We ran PBEsol ΔSCF on r2SCAN+rVV10 geometries on a surface Ti atom (bonded to 8 Si, and to N of the adsorbate; 0.1 Å above the adsorbate-free surface's top heavy atom) beside intact adsorbed SiMe2(NMe2)2 on bare, unpassivated (001) surface of the C54 polymorph of TiSi₂ (adsorption density 0.64 nm⁻²) (remark: its lab check passed, but had no case like this; the thin slab distorts; the surface is metastable, as it has a lower form) and found that its core-level Ti 2p3/2 binding-energy shift (relative to the substrate's own line) is 0.69 eV.

We ran RPBE ΔSCF on r2SCAN+rVV10 geometries on a surface Ti atom (bonded to 5 N, and to O of the adsorbate; 0.2 Å above the adsorbate-free surface's top heavy atom) beside intact adsorbed butanal on bare TiN(100) surface (adsorption density 0.86 nm⁻²) (remark: its lab check passed, but had no case like this) and found that its core-level Ti 2p3/2 binding-energy shift (relative to the substrate's own line) is 0.65 eV.

When a surface Ti atom (bonded to 5 O, and to O of the adsorbate; 0.8 Å below the adsorbate-free surface's top heavy atom) beside reacted MoOCl4 (split into Cl3MoO (on O and Ti) and Cl (on Ti)) on clean anatase TiO₂(101) (adsorption density 0.86 nm⁻²) is calculated with r2SCAN ΔSCF on r2SCAN+rVV10 geometries (remark: its lab check passed, but had no case like this; other products may be lower; less sure for a transition metal in a compound), the core-level Ti 2p3/2 binding-energy shift (relative to the substrate's own line) is -0.13 eV, the initial-state part of the Ti 2p3/2 shift (relative to the substrate's own line) is -0.29 eV and the final-state (screening) part of the Ti 2p3/2 shift (relative to the substrate's own line) is 0.16 eV.